Calculated properties

Al0.4375Ga0.5625N/In0.1875Al0.8125N on GaN(0001) was studied in HSE06 with spin–orbit coupling (remark: the electron barrier from the first layer into the second missed its lab check), where its computed band gap of the second layer equals 3.908 eV.